First-principles data

| Compound | Symmetry | System | Theory | Result |
|---|---|---|---|---|
| 1T-hafnium diselenide | P-3m1, trigonal | -1.5% [11-20] uniaxial strain, lateral dimensions fixed | PET-OMat-S+D3(BJ) (machine-learned potential) | energy relative to the unstrained cell 2.044 meV/atom; uniaxial stress, positive in tension -1.828 GPa |
| 2H-aluminum nitride | - | biaxially strained by +2.4% in the (11-20) plane | MEAM (force field) | energy relative to the unstrained cell 12.18 meV/atom; mean in-plane stress, positive in tension 7.953 GPa |